Calculations on Zn2LaAuTe4 (space group P2/m, #10) with DFT-r2SCAN yield a mean atomic volume of 27.9 Å3/atom.
With DFT-HSE06, we obtain for ordered In0.1Ga0.1Al0.8As0.4P0.6 (space group Pm, #6) (-1.5% (001) biaxial strain) a calculated E_g (direct) of 1.927 eV, a strain-induced change in total energy of 6.033 meV/atom and a direction-averaged in-plane stress σ_ip (positive for tension) of -2.924 GPa.